Task: estimate the MACE-MPA-0+D3(BJ) (machine-learned potential) result for ordered Sr$_{0.5}$Ca$_{0.5}$TiN$_{2}$ in P4mm, #99.
Answer: volume per atom 14 Å³ per atom